Calculations on PbSi4C3Ge2 (R3m) with GFN1-xTB (tight binding) yield an average volume per atom of 16.1 A^3/atom.
Calculations on Ho2O2Te (P-3m1) (on the lattice of Ho2O2Se) with PBE yield a calculated band-gap energy of 0.00 eV.
With PBE+D3, we obtain for BrI$_3$S$_4$Sb$_4$ (Pm, #6) a hole effective mass (harmonic mean over directions) of 1.008 m_0.
With PBEsol, we obtain for B2Al5As5Sb2 (R3m) a mass density of 4.287 g/cm3, a nearest-neighbor distance averaged over all atoms of 2.348 Å, a lattice constant a of 3.912 Å, a unit-cell parameter c of 67.91 Å and an average nearest-neighbor distance at the 4-coordinate B site of 2.321 Å.